Density: calculated and measured

carlinite (Tl2S)
- calculated, r2SCAN+rVV10: 8.46 g/cm³
- experiment: 8.39 g/cm³ (carlinite)

cadmoselite (CdSe)
- calculated, HSE06: 5.478 g/cm³
- calculated, r2SCAN: 5.493 g/cm³
- calculated, LDA: 5.836 g/cm³
- experiment: 5.68 g/cm³ (hexagonal, class 6mm)

KBiW2O8 (C2/c)
- calculated, HSE06: 7.42 g/cm³
- calculated, r2SCAN: 7.46 g/cm³
- experiment: 7.51 g/cm³ (single crystal, calculated from the unit cell, X-ray density)
- experiment: 7.57 g/cm³ (single crystal)

dravite (NaMg3Al6Si6O18(BO3)3(OH)4)
- calculated, r2SCAN: 3.01 g/cm³
- experiment: 3.02 g/cm³ (dravite)
- experiment: 3.06 g/cm³ (dravite tourmaline)
- experiment: 3.027 g/cm³ (dravite)
- experiment: 3.013 g/cm³ (dravite (tourmaline))

SNF (P-421c)
- calculated, r2SCAN+D3(BJ): 2.501 g/cm³
- calculated, r2SCAN+D4: 2.49 g/cm³
- experiment: 2.326 g/cm³

NdSI (R-3m)
- calculated, r2SCAN+rVV10: 4.97 g/cm³
- experiment: 5.01 g/cm³ (rhombohedral, X-ray density)

IrS2 (Pnma)
- calculated, r2SCAN: 8.43 g/cm³
- calculated, PBE+D3(BJ): 8.573 g/cm³
- calculated, r2SCAN+rVV10: 8.52 g/cm³
- experiment: 8.43 g/cm³ (298 K)

BaAl2Si2O8 (P21/c)
- calculated, r2SCAN: 3.33 g/cm³
- experiment: 3.34 g/cm³ (paracelsian, X-ray density)
- experiment: 3.351 g/cm³ (paracelsian, calculated from X-ray cell)
- experiment: 3.31 g/cm³ (paracelsian, single crystal)
- experiment: 3.32 g/cm³ (paracelsian)

orthorhombic WTe2
- calculated, r2SCAN+rVV10: 9.23 g/cm³
- calculated, rVV10: 8.986 g/cm³
- calculated, optB86b-vdW: 9.32 g/cm³
- experiment: 9.51 g/cm³ (orthorhombic)
- experiment: 9.43 g/cm³

α-N (Pa-3)
- calculated, rev-vdW-DF2: 1.117 g/cm³
- calculated, HSE06+D3: 1.091 g/cm³
- calculated, r2SCAN+rVV10: 1.13 g/cm³
- experiment: 1.0265 g/cm³ (α-cubic, 20.6 K)

NiSeO3·2H2O (P21/c)
- calculated, r2SCAN+U: 3.53 g/cm³
- experiment: 3.51 g/cm³ (ahlfeldite)
- experiment: 3.416 g/cm³ (298 K)
- experiment: 3.37 g/cm³ (ahlfeldite, measured specific gravity)

2H-CdI2 (P-3m1)
- calculated, optB86b-vdW: 5.66 g/cm³
- calculated, r2SCAN: 5.3 g/cm³
- calculated, r2SCAN+D4: 5.53 g/cm³
- experiment: 5.67 g/cm³ (α (C6))

Pd5B2 (C2/c)
- calculated, r2SCAN: 10.58 g/cm³
- calculated, PBEsol: 10.82 g/cm³
- experiment: 10.684 g/cm³ (X-ray)

Au2S (Pn-3m)
- calculated, HSE06: 9.482 g/cm³
- calculated, PBEsol: 9.858 g/cm³
- calculated, r2SCAN: 9.62 g/cm³
- experiment: 11 g/cm³ (cubic, 298 K)

L12 YbAl3
- calculated, r2SCAN: 5.7 g/cm³
- calculated, PBEsol: 5.78 g/cm³
- experiment: 5.683 g/cm³ (X-ray density)

RbHSO4 (P21/c)
- calculated, PBEsol: 2.958 g/cm³
- calculated, r2SCAN: 2.95 g/cm³
- experiment: 2.89 g/cm³ (298 K)
- experiment: 2.9 g/cm³ (monoclinic, 298 K)
- experiment: 2.892 g/cm³ (monoclinic)